Computed values

Within binary-encounter-Bethe (BEB) theory on G0W0 levels//ωB97X-D3(BJ), gaseous SiBr(OMe) (name: bromo(methoxo)silicon) (remark: not checked against measurements) is found to have an electron energy at the ionization cross section maximum of 67 eV.